Simulation summary

Si2S3 [R-3m, rhombohedral] by r2SCAN+rVV10 -> density 2.904 g/cm³, mean distance to the nearest neighbour 2.354 Å, lattice constant a 3.408 Å, lattice constant c 25.98 Å, mean distance from the Si site to its 6 nearest neighbours 2.402 Å